| formula | system | method | p contribution to the site's PAW-sphere spin magnetisation [electrons] |
|---|---|---|---|
| hafnon (HfSiO4) | Ti_Hf–La_Hf, charge +1, spin 1, about C1 symmetry, nucleus: O with 1 Si at 1.65 Å and 1 Hf at 2.08 Å, 7.05 Å from the atom with the most spin | HSE | 0.464 |